First-principles data

compound; symmetry; case; theory; result
Cd4MgSeTe4; R3m; -; DFT (PBEsol); directionally averaged hole effective mass (harmonic mean) 0.190 m₀
MgRuGa; Pmmm; -; DFT (PBEsol); "density of states within about 0.2 eV of the Fermi energy 0.609 states/eV per atom; mean Fermi speed 4.422 10⁵ m/s; Hill shear modulus 52.75 GPa; aggregate Young's modulus Y (VRH) 136.1 GPa; VRH Poisson's ratio 0.290; speed of sound (longitudinal, polycrystalline) 5.444 km s⁻¹"
MoTa2W2; I4mm; +2% uniaxial strain along [100]; DFT (r2SCAN); "c lattice constant 16.01 angstrom; density 16.43 g cm⁻³; mean nearest-neighbour (NN) spacing 2.764 angstrom; shortest W–neighbor distance in the first coordination shell 2.733 angstrom; first-shell W bond distance (max.) 3.270 angstrom; average lateral strain -0.559 %"
Al2In2P3Sb; R3m; +2% biaxial strain in the (11-20) plane; evGW@r2SCAN; calculated minimum direct band gap 1.117 eV
Al3AsBP3; Pmm2; -; DFT (r2SCAN); "density 2.875 g cm⁻³; mean nearest-neighbour (NN) spacing 2.272 angstrom; unit cell dimension a 3.711 angstrom; cell parameter along the b axis 3.712 angstrom; c lattice constant 10.88 angstrom; average distance from the B site to its 4 nearest neighbors 2.142 angstrom"
BaNi2Si2; C2/m; -; DFT (r2SCAN); "density 5.232 g cm⁻³; mean nearest-neighbour (NN) spacing 2.464 angstrom; unit cell dimension a 5.317 angstrom; cell parameter along the b axis 6.455 angstrom; c lattice constant 6.127 angstrom; conventional-cell β 110.2 °"
Pb4S5Sn; R-3m; -; DFT (r2SCAN); lowest optical phonon frequency at Γ (imaginary shown as negative) -36.71 cm^-1
ZrTiAs; I4/mmm; at 5 GPa; rMS-RPBEl; average volume per atom 17 Å3/atom
As3Ga3InN; Pmm2; -; MS-PBEl; density of states within about 0.2 eV of the Fermi energy 0.031 states/eV per atom
CdSe5Sn4; I4/m; -; DFT (PBEsol); lowest optical phonon frequency at Γ (imaginary shown as negative) 18.89 cm^-1
Al4P3Sb; P3m1; -; PBE0-1/3; average volume per atom 22 Å3/atom
OsTi; R-3m; -; DFT (r2SCAN); density of states within about 0.4 eV of the Fermi energy 0.177 states/eV per atom
TiSnPtS6; P3m1; -; DFT (r2SCAN); conduction-band effective mass 0.94 m₀
MgN4WZn2; I-42m; -; GW (G0W0@r2SCAN); calculated band gap 3.7 eV
FrNbS4Tl2; I-42m; -0.8% uniaxial strain along [110]; DFT (r2SCAN); average lateral strain 0.381 %
CsF4NaRb2; Imm2; -; DFT (r2SCAN); average volume per atom 22 Å3/atom